At the DFT-PBEsol level, ZrTiN$_{2}$ [P$\bar{6}$m2] (-1.5% biaxial strain in the (0001) plane) (remark: without LO-TO splitting) shows a highest-frequency Γ mode without LO–TO splitting of 685 cm^-1.
At the DFT-PBE level, Mg$_{6}$CdFeO$_{8}$ [P4/mmm] (+1% biaxial strain in the (001) plane, other dimensions held) (remark: doubtful) shows a density of states within about 0.4 eV of the Fermi energy of 0.168 states/eV per atom and an electron spin polarization in an energy window around E$_{F}$ of -91.08 %.
According to DFT-PBE, Re$_{2}$S$_{3}$Te [P3m1] has a magnetization M of 0.07 μ_B/atom.
At the DFT (LDA) level, CaSrTi$_{2}$O$_{6}$ [Amm2] (-2% biaxial strain in the (001) plane) shows a V/N of 11.1 Å³ per atom.
At the CHGNet 0.3.0 (machine-learned potential) level, Ge [P43212] (+2.4% uniaxial strain along [110]) (remark: doubtful: it relaxed to a cell whose proportions differ from the given one's by over 8%) shows a min. optical phonon freq. at Γ (imag. as negative) of 17.20 cm^-1.
According to CHGNet 0.3.0 (machine-learned potential), VWO$_{5}$ [I4mm] (at 5 GPa) has a V/N of 16.3 Å³ per atom.
According to DFT-r2SCAN, LiTlCr$_{4}$O$_{9}$ [C2/m] has a magnetization M of 0.53 μ_B/atom.
According to PET-OMat-S (machine-learned potential), CdMnS$_{2}$ [C2/m] (+1% biaxial strain in the (001) plane) has a V/N of 19.5 Å³ per atom.
At the DFT (LDA) level, BiSb [Fm$\bar{3}$m] shows a bulk elastic modulus of 59 GPa.
At the DFT-PBE level, YInN$_{2}$ [P4/mmm] shows a min. optical phonon freq. at Γ (imag. as negative) of 111.0 cm^-1.
At the PET-MAD-S 1.6 (machine-learned potential) level, HfZrN$_{2}$ [P4/nmm] (-1.2% biaxial strain in the (110) plane) shows a strain energy of 6.103 meV per atom and a ⟨σ$_{∥}$⟩ (tension positive) of -7.123 GPa.
According to rev-vdW-DF2, PtNi2 [I4/mmm] has a V/N of 12.4 Å³ per atom.
At the DFT-PBE level, ZrHfN [Pmn21] shows a computed bandgap energy of 0.00 eV.
At the DFT-PBE level, Zr2Ti2Si3Ge [Pm] (+2.4% biaxial strain in the (100) plane) shows a density of states within about 0.2 eV of the Fermi energy of 0.392 states/eV per atom, a strain energy of 14.41 meV per atom and a ⟨σ$_{∥}$⟩ (tension positive) of 5.642 GPa.
At the DFT-r2SCAN level, Sr$_{4}$RhMnO$_{8}$ [P4/mmm] shows a maximum atom-resolved spin moment of 2.980 μ_B.
At the DFT-PBE level, Ga$_{2}$AlPAs$_{2}$ [I$\bar{4}$m2] (+3% biaxial strain in the (001) plane) (remark: without LO-TO splitting) shows a highest-frequency Γ mode without LO–TO splitting of 358 cm^-1.